{"formula": "hcp titanium", "expt.": "C13 69 GPa (α, hexagonal close-packed, single crystal, 298 K, adiabatic), C33 180.7 GPa (α, hexagonal close-packed, single crystal, 298 K, adiabatic), C44 46.7 GPa (hcp, single crystal, 298 K), Poisson's ratio 0.35 (298 K), longitudinal speed of sound 6.1 km/s (isotropic), transverse speed of sound 3125 m/s (298 K)", "xc": "PBEsol", "C13 [GPa]": 82.42, "C33 [GPa]": 200.3, "C44 [GPa]": 41.81, "Poisson's ratio (Hill)": 0.333, "polycrystalline longitudinal sound velocity [km/s]": 6.120, "vt (polycrystal) [km/s]": 3.065}